Simulation summary

r²SCAN+rVV10 run on hexagonal tungsten mononitride (0001)/hexagonal silicon nitride (0001) stack finished: shortest interfacial contact distance = 1.95 Å, interface dipole (ID) = 0.506 eV
r²SCAN+rVV10 run on tetragonal tantalum arsenide (101)/hexagonal aluminum nitride (10-10) stack (remark: this method failed a lab check: work of separation) finished: work of separation = 1.77 J m⁻²
r2SCAN meta-GGA run on Co6 Fe2 H1 (Fm-3m) finished: bulk modulus B_0 = 195 GPa
r²SCAN+rVV10 run on tetragonal bismuth oxychloride (001)/tetragonal lead tetrafluoride (001) stack finished: work of separation = 0.154 J m⁻², shortest interfacial contact distance = 2.84 Å, interface dipole (ID) = -0.935 eV
r2SCAN meta-GGA run on Co1 Ni3 Si8 (P4/mmm) finished: bulk modulus B_0 = 177 GPa
r²SCAN+rVV10 run on tetragonal Cs2HgO2(001)/rock-salt lithium fluoride (100) stack finished: work of separation = 0.260 J m⁻², shortest interfacial contact distance = 2.01 Å, interface dipole (ID) = -1.84 eV
r2SCAN meta-GGA run on a-HfO2/Ir3Ti interface (remark: a learned potential made the glass; this method failed a lab check: effective work function on HfO₂) finished: effective gate work function φ_m,eff = 4.42 eV
r²SCAN+rVV10 with HSE06 band edges run on Fm-3m CaO(100) on F-43m BN(110) finished: VBO (CaO − BN) = 2.60 eV, CBO (CaO − BN) = 2.12 eV
r²SCAN+rVV10 run on bcc sodium(100)/trirutile zinc antimonate (100) stack finished: shortest interfacial contact distance = 2.15 Å, interface dipole (ID) = -3.48 eV
r²SCAN+rVV10 with HSE06 band edges run on cubic lithium chloride (100)/monoclinic lutetium niobate (010) finished: VBO (LiCl − LuNbO4) = 0.493 eV, CBO (LiCl − LuNbO4) = 3.18 eV
r²SCAN+rVV10 run on RhTe2 in bilayer form finished: layer-breathing force constant per unit area (K_z) = 124 GPa/nm, k_s = 40.6 GPa/nm, vertical distance between the layers' facing surface atoms = 2.70 Å
r²SCAN+rVV10 run on trirutile magnesium antimonate (001)/trirutile magnesium bismuthate (100) stack finished: work of separation = 2.26 J m⁻², shortest interfacial contact distance = 1.95 Å, interface dipole (ID) = 0.750 eV
r²SCAN+rVV10 run on cubic scandium trialuminide (100)/perovskite calcium stannate (010) stack (remark: this method failed a lab check: work of separation) finished: work of separation = 2.61 J m⁻²
r²SCAN+rVV10 with HSE06 band edges run on cubic cadmium selenide (110)/cubic bismuth stannate (110) finished: VBO (CdSe − Bi2Sn2O7) = 1.26 eV, CBO (CdSe − Bi2Sn2O7) = -0.857 eV
r²SCAN+rVV10 run on Fm-3m KF(100) on I4/mcm KN3(001) finished: work of separation = 0.174 J m⁻², shortest interfacial contact distance = 2.84 Å, interface dipole (ID) = -0.277 eV
r²SCAN+rVV10 run on tetragonal molybdenum disilicide (101)/monoclinic aluminum niobate (001) stack (remark: this method failed a lab check: work of separation) finished: work of separation = 0.450 J m⁻²